Computed values

HSE06 run on Si, Te_Si center, charge +1, spin 1/2, about Td symmetry, nucleus: Si with 4 Si at 2.36 Å, 5.91 Å from the atom with the most spin, mean of 12 alike (remark: probably depends on the cell's size; sensitive to the k-mesh; rough, as it's sensitive to the k-mesh; the isotropic part lacks core polarization) finished: smallest-magnitude principal value of the ²⁹Si hyperfine tensor = -4.47 MHz, ²⁹Si hyperfine parameter A2 (principal values ordered by magnitude) = -4.69 MHz, largest-magnitude principal value of the ²⁹Si hyperfine tensor = -5.06 MHz
HSE06 run on 3C-SiC in #216, F_C center, 3C polytype, charge +2, spin 1/2, about C3v symmetry, nucleus: Si with 1 F at 1.82 Å and 3 C at 1.83 Å, 3.54 Å from the atom with the most spin (remark: probably depends on the cell's size; the isotropic part lacks core polarization) finished: smallest-magnitude principal value of the ²⁹Si hyperfine tensor = -1.71 MHz, ²⁹Si hyperfine parameter A2 (principal values ordered by magnitude) = -1.71 MHz, largest-magnitude principal value of the ²⁹Si hyperfine tensor = -18.0 MHz
HSE06 run on low quartz (SiO2), Mg_Si-H_i, charge 0, spin 1/2, about C1 symmetry, nucleus: Si with 4 O at 1.61 to 1.62 Å, 3.81 Å from the atom with the most spin (remark: the isotropic part lacks core polarization) finished: smallest-magnitude principal value of the ²⁹Si hyperfine tensor = 16.9 MHz, ²⁹Si hyperfine parameter A2 (principal values ordered by magnitude) = 20.1 MHz, largest-magnitude principal value of the ²⁹Si hyperfine tensor = 20.2 MHz
HSE06 run on beta-Si3N4, Ta_Si center, charge 0, spin 1/2, about Cs symmetry, nucleus: Si with 4 N at 1.73 to 1.74 Å, 4.59 Å from the atom with the most spin (remark: the isotropic part lacks core polarization) finished: smallest-magnitude principal value of the ²⁹Si hyperfine tensor = -18.0 MHz, ²⁹Si hyperfine parameter A2 (principal values ordered by magnitude) = -18.1 MHz, largest-magnitude principal value of the ²⁹Si hyperfine tensor = -22.0 MHz